{"compound": "Cl at the (11-22)[1-100] symmetric tilt grain boundary in hcp Ru", "system": "substituting for Ru, 1.06 solute atoms per nm²", "method": "r2SCAN", "min. Cl-Ru interatomic distance, d_min [Å]": 2.29, "Cl solute Bader net charge [e]": -0.50, "GB expansion along the plane normal, referenced to the clean GB [Å]": 0.02}
{"compound": "substitutional Cl on Ru sites at the Σ3 (112)[1-10] STGB in CsCl-structured RuAl", "system": "solute coverage of 2.29 nm⁻²", "method": "r2SCAN", "min. Cl-Ru interatomic distance, d_min [Å]": 2.36, "min. Cl-Al interatomic distance, d_min [Å]": 2.42, "Cl solute Bader net charge [e]": -0.86, "GB expansion along the plane normal, referenced to the clean GB [Å]": 0.08}